DFT results

SrAu2Ga2Sn (space group P-3m1) by DFT-r2SCAN → absolute value of the nuclear quadrupole coupling constant of gold 200 MHz, maximum gold nuclear quadrupole resonance (NQR) frequency 100 MHz
AuAsSe (space group No. 8) by r2SCAN+rVV10 → principal component of the electric field gradient at the gold site 31.7 ×10²¹ V/m², asymmetry parameter of the electric field gradient at Au 0.08, absolute value of the nuclear quadrupole coupling constant of gold 420 MHz, maximum gold nuclear quadrupole resonance (NQR) frequency 210 MHz
Ba4O3 (space group P-43m), interstitial H by DFT-HSE06 (remark: further charges may be stable) → (−1/+1) level relative to the valence band maximum 0.33 eV, (−1/+1) level's depth below the conduction band minimum 0.12 eV
Rb2Ag2UTe4 (space group C2/m) by r2SCAN+rVV10 → total magnetic moment per atom 0.00 μ_B/atom
La3Ir2Ga2 (space group Pbcm), 193Ir Mössbauer spectrum by DFT-r2SCAN → Ir quadrupole splitting 6.19 mm/s, principal component of the electric field gradient at the iridium site 39.7 ×10²¹ V/m², asymmetry parameter of the electric field gradient at Ir 0.26
Sc2GeS4 (space group No. 62) by r2SCAN+SOC → ni(600 K) 1.6e+14 cm⁻³
NaErS2(0001)/CaMg2Bi2(0001) by r2SCAN+rVV10 with HSE06 band edges (remark: 4f levels left out; this method missed its lab check) → conduction band offset (NaErS2 relative to CaMg2Bi2) -0.29 eV
Zn5Au2Ti4 (space group No. 10), Au-197 Mossbauer data by DFT-r2SCAN → Au quadrupole splitting 1.95 mm/s, principal component of the electric field gradient at the gold site 17.1 ×10²¹ V/m², asymmetry parameter of the electric field gradient at Au 0.67